{"formula": "a-InGaZnO4 (low density, 5.53 g/cc)", "case": "O atom (bonded to 1 In and 2 Ga; 3.13 Å from the defect) at an O vacancy (charge +2; the missing O was bonded to 1 Ga and 2 Zn; nearest metals Zn at 2.3 Å, Ga at 2.3 Å, Ga at 3.0 Å, Zn at 3.2 Å and Ga at 3.8 Å)", "xc": "HSE06 on r2SCAN geometries", "remark": "such values missed their lab check; a learned potential made the glass; includes a lasting rearrangement of the glass", "¹⁷O quadrupole coupling C_Q (eQV_zz/h) [MHz]": 5.24}